C_Si–H complex near the interface between SiO2 and the polar faces of 4H-SiC, depth 6.4 Å in the 4H-SiC, SiO2 on C-face (000-1), interface 2 by DFT (r2SCAN) (remark: one site in one model; the passivant doesn't stay bonded at the defect; the same calculation in HSE06 missed its lab check) => +1/0 CTL referenced to the 4H-SiC VBM 1.13 eV, 0/-1 CTL referenced to the 4H-SiC VBM 2.27 eV